DFT results

formula & space group & system & method & remark & result \\
\hline
monoclinic Li$_4$SeS$_4$ & C2/m & - & HSEsol & - & theoretical bandgap energy 2.40 eV \\
orthorhombic SrCrSnAs$_2$ & Pbcm & - & DFT (r2SCAN) & - & E$_f$ -0.65 eV/atom \\
TiFeIrSi & F-43m & - & DFT (r2SCAN) & - & atomic volume 13.0 Å^3/atom \\
trigonal MoSeF$_7$ & P$\bar{3}$m1 & - & r2SCAN+U+rVV10 & the magnetic order is undecided & total magnetic moment per atom 0.01 Bohr magnetons per atom \\
orthorhombic Sr$_5$Bi$_6$NiO$_{12}$Br$_6$ & Amm2 & - & r2SCAN+rVV10 & - & total magnetic moment per atom 0.00 Bohr magnetons per atom \\
monoclinic ZrTaCo$_2$ & P2$_1$/m & (100) surface plane, no spin & DFT (PBEsol) & - & surface energy γ 2.33 J m⁻² \\
rhombohedral Mg$_4$Ti$_3$VN$_8$ & R$\bar{3}$m & - & DFT (r2SCAN) & - & mass density 4.34 g/cm3; formation energy with respect to competing phases 23 meV atom⁻¹; cohesive energy per atom 5.45 eV/atom; DOS at E$_F$ 0.11 per eV per atom \\
post-aragonite SrCO$_3$ & Pmmn & - & DFT (r2SCAN) & - & high-frequency dielectric constant ε$_∞$ (r2SCAN) 2.94 \\
Ag4NiTe4 & P-43m & - & r2SCAN+rVV10 & - & E$_f$ 0.02 eV/atom \\
monoclinic Tl$_5$Si$_2$ & P2/m & no spin & DFT (r2SCAN) & - & E$_f$ 0.10 eV/atom \\
tetragonal Fe$_4$Ni$_4$N & I4/mmm & - & DFT (r2SCAN) & - & elastic shear modulus 70 GPa; elastic modulus 188 GPa \\
YCo & P63/mmc & - & DFT (r2SCAN) & - & atomic volume 20.9 Å^3/atom \\
hexagonal Li$_2$NiMo$_3$N$_6$ & P6$_3$/mcm & - & DFT (r2SCAN) & - & mass density 6.65 g/cm3; formation energy with respect to competing phases 58 meV atom⁻¹; cohesive energy per atom 5.04 eV/atom; DOS at E$_F$ 0.34 per eV per atom \\
BaFe2O4 & P63 & - & DFT (r2SCAN) & - & bulk modulus B$_0$ 71 GPa \\
monoclinic NaAgCuAuS$_2$ & P2$_1$/c & - & DFT (r2SCAN) & - & total magnetic moment per atom 0.00 Bohr magnetons per atom \\
monoclinic Sr$_5$As$_2$S$_2$ & C2/m & - & DFT (r2SCAN) & - & theoretical minimum direct energy gap 0.98 eV \\
monoclinic Ga$_2$HfO$_3$ & P2$_1$/c & - & DFT (r2SCAN) & - & atomic volume 14.1 Å^3/atom \\
cubic Na$_2$OsF$_7$ & Fd$\bar{3}$m & - & DFT (r2SCAN) & - & largest site-resolved magnetic moment 1.40 Bohr magnetons; spontaneous magnetization 0.00 T; energetic preference for ferromagnetism over the lowest-lying alternative ordering -6.5 meV per magnetic atom \\
K2Na2Ba3SrIr12Ge12 & P4mm & - & DFT (r2SCAN) & - & elastic shear modulus 34 GPa; elastic modulus 84 GPa \\
Fe4NiPt2 & I4/mmm & (101) surface & DFT (r2SCAN) & - & surface energy γ 2.23 J m⁻² \\
Zr8C5 & R-3m & - & DFT (r2SCAN) & - & mass density 6.27 g/cm3; cohesive energy per atom 7.26 eV/atom; DOS at E$_F$ 0.299 per eV per atom \\
cubic SbTe$_3$ & Im$\bar{3}$m & no spin & r2SCAN+rVV10 & - & E$_f$ 0.04 eV/atom \\
rhombohedral Si$_3$As$_5$ & R$\bar{3}$m & no spin & r2SCAN+rVV10 & - & mass density 4.17 g/cm3; cohesive energy per atom 3.79 eV/atom; DOS at E$_F$ 0.043 per eV per atom \\
cubic Mn$_2$Ni$_2$SbTe & F$\bar{4}$3m & - & DFT (r2SCAN) & - & bulk modulus B$_0$ 109 GPa \\
TaFe2Rh & P4mm & - & DFT (r2SCAN) & the magnetic order is undecided & largest site-resolved magnetic moment 3.13 Bohr magnetons; spontaneous magnetization 1.12 T; magnitude of the spin polarization at the Fermi level 23 %; energetic preference for ferromagnetism over the lowest-lying alternative ordering 1 meV per magnetic atom \\
tetragonal LaBiZnO$_4$ & P$\bar{4}$2$_1$m & - & r2SCAN+rVV10 & - & E$_f$ -2.25 eV/atom \\
ScTi3Se6S2 & P-3m1 & - & r2SCAN+rVV10 & - & total magnetic moment per atom 0.00 Bohr magnetons per atom \\
hexagonal Nb$_2$Mn$_3$Al & P6$_3$/mmc & - & DFT (r2SCAN) & - & total magnetic moment per atom 0.00 Bohr magnetons per atom \\
rhombohedral Sc$_2$N & R$\bar{3}$m & - & DFT (r2SCAN) & - & total magnetic moment per atom 0.00 Bohr magnetons per atom \\
Fe2GaCrO6 & Pna21 & - & r2SCAN+U & - & E$_f$ -1.99 eV/atom \\
rhombohedral Cu$_4$Hf$_3$O$_8$ & R$\bar{3}$m & no spin & DFT (r2SCAN) & - & theoretical bandgap energy 2.16 eV \\
tetragonal Mg$_5$Te$_4$S & I$\bar{4}$ & - & hybrid DFT (HSE06) & - & theoretical bandgap energy 3.30 eV \\